Calculations on C4H6N4O3Se2 (space group P-1) ((100) biaxial strain, ε = -2.4%) with HSE06+D3(BJ) yield a computed band gap of 4.27 eV. With HSE06, we obtain for RhPt5Ru4 (space group P4/mmm) (cell parameters taken from RhPt5Cu4) a computed band gap of 0.00 eV. Calculations on Hf3InN (space group Pm-3m) with r2SCAN yield a computed band gap of 0.00 eV. With HSE06, we obtain for LaZnGa (space group Imm2) a computed band gap of 0.00 eV. With PBEsol+D3, we obtain for La4SeS3O4 (space group Cm) (4 GPa) a computed band gap of 1.12 eV. Calculations on RuPtCuAl6 (space group P4mm) with LDA yield a computed band gap of 0.00 eV. Calculations on Mg2HgZnTe4 (space group P3m1) with M08-SO yield a computed band gap of 2.82 eV. With PBEsol, we obtain for CsAgAu2Se2 (space group C2/m) ((001) biaxial strain, ε = -1.6%) a computed band gap of 1.30 eV. With HSEsol, we obtain for AlMo5 (space group Cmmm) ((010) biaxial strain, ε = -1.5%) a computed band gap of 0.00 eV. Calculations on HoIr3Cu2 (space group P6/mmm) (cell parameters taken from HoCo3Cu2) with BLYP+U yield a computed band gap of 0.00 eV. Calculations on Ga3N2As (space group R3) (at 1.5 GPa) with rev-vdW-DF2 yield a computed band gap of 0.00 eV. With rVV10, we obtain for Mo2ReS3Se3 (space group Cm) a computed band gap of 0.00 eV. Calculations on Y3Fe2Au (space group P4/mmm) (cell parameters taken from Y3Ru2Au) with HSE06 yield a computed band gap of 0.00 eV. With PBEsol+U, we obtain for Ag2Cu2O3 (space group I41/amd) a computed band gap of 0.22 eV. Experimentally, Ag2Cu2O3 (I41/amd) has an optical gap of 2.2 eV (direct, RF sputtered film). With DD-r²SCANH, we obtain for C2H8ClNOGe (space group P-1) (4.5 GPa) a computed band gap of 7.21 eV. Calculations on Ba2AgPd3Zn4 (space group C222) with r²SCAN+SOC yield a computed band gap of 0.00 eV.